Simulation summary

We ran PET-OMAD-S (machine-learned potential) on orthorhombic Si4GeSn3 in #25 (at p = 1 GPa) and found that its lowest optical phonon at the zone centre (negative if imaginary) is 52.55 cm⁻¹.
When rhombohedral InGaSc2N4 in #160 is calculated with r²SCAN, the lowest optical phonon at the zone centre (negative if imaginary) is 72.72 cm⁻¹, the mean electronic relative permittivity is 6.345 and the long-wavelength refractive index (mean over directions) is 2.519.
We ran r²SCAN on tetragonal MoAu6Zn in #123 (remark: without LO-TO splitting) and found that its highest zone-center phonon frequency is 158 cm⁻¹.
When ZrNbCGa in P-3m1 is calculated with r²SCAN, the formation energy is -0.7 eV per atom.
We ran vdW-DF3-opt2 on monoclinic Sc3Hf2ZrP6 in #12 and found that its formation energy is -1.5 eV per atom.
When trigonal Re2STe3 in #164 is calculated with LDA (remark: doubtful: it includes the strain energy of another functional's geometry), the formation energy is 0.1 eV per atom.
We ran r²SCAN on double perovskite strontium aluminum niobate and found that its volume is 12 Å³ per atom.
We ran r²SCAN on rhombohedral Y2TeSe in #160 (-0.75% uniaxial deformation along [11-20]) (remark: doubtful) and found that its mean Fermi velocity is 2.936 10⁵ m/s.
When monoclinic Hf3ZrGe4 in #8 is calculated with LAK (remark: doubtful: it includes the strain energy of another functional's geometry), the energy of mixing from ZrGe and HfGe in the Cmcm structure is 1.140 meV/atom.
When hexagonal BaMgPH in #186 is calculated with LDA, the computed band gap is 1.1 eV.
We ran r2SCAN+SOC on Ta2PdSi2 in Immm and found that its formation energy is -0.6 eV per atom.
We ran LDA on rhombohedral ScNaS2 in #166 (constrained to the ScCuS2 lattice) and found that its computed band gap is 2.0 eV.